crystal  space group  theory  result
KCoNp2S4  Cmcm  r2SCAN shifted to the HSE06 gap  refractive index for 589 nm light polarised parallel to the a-axis 2.56; index of refraction along b at a wavelength of 589 nm 2.49; refractive index along the c axis at 589 nm 2.85
rhombohedral CrAg₂KCl₆  No. 146  r2SCAN+U+rVV10 shifted to the HSE06 gap  no(589 nm) 1.96; refractive index along the c axis at 589 nm 1.95
monoclinic Sn₂MgSrCl₈  No. 10  r2SCAN+rVV10 shifted to the HSE06 gap  index of refraction at 589 nm for light polarized 40° from the c-axis 1.97; refractive index n at 40° from [100] (λ = 589 nm) 2.00; index of refraction along b at a wavelength of 589 nm 2.02
orthorhombic MgEuH₄  No. 36  r2SCAN shifted to the HSE06 gap  refractive index for 589 nm light polarised parallel to the a-axis 3.29; index of refraction along b at a wavelength of 589 nm 2.99; refractive index along the c axis at 589 nm 2.89